Compound & Symmetry & Case & Theory & Result \\
\hline
chalcopyrite CuBSe2 & - & - & DFT-r2SCAN & optical transition energy (median) 5.031 eV \\
Ga2Se3 (digallium triselenide) & Pnma & in the unit cell of Sb2Se3 & r²SCAN+rVV10 & optical transition energy (median) 4.648 eV \\
CaCdC2O6 & R-3 & - & DFT-PBEsol & optical transition energy (median) 9.884 eV \\
Bi2AlS4I & C2/m & (001) biaxial strain, ε = -2% & DFT-r2SCAN & optical transition energy (median) 4.341 eV; strain energy 5.691 meV/atom; direction-averaged in-plane stress σ_ip (positive for tension) -1.705 GPa \\
antifluorite magnesium germanide & Fm-3m & - & DFT-r2SCAN & optical transition energy (median) 3.246 eV \\
SnGe3Se3Te & Amm2 & +2% biaxial strain in the (100) plane & mBJ & optical transition energy (median) 2.062 eV \\
Sr2SnH8 & C2/m & - & DFT-r2SCAN & optical transition energy (median) 6.737 eV \\
Ti4Co3IrSb4 & P-43m & - & mBJ & optical transition energy (median) 2.929 eV \\
Li2ZnSiS2Te2 & C2 & - & HSE06+BSE & optical transition energy (median) 5.352 eV \\
CdPb3SSe3 & Amm2 & Pm-type ordering & M06 & optical transition energy (median) 4.017 eV \\
B8N2AsP3Sb2 & C2 & - & DFT-r2SCAN & optical transition energy (median) 5.642 eV \\
ordered Mg0.25Hg0.25Zn0.375Cd0.125S & Pm & - & DFT-r2SCAN & optical transition energy (median) 6.348 eV \\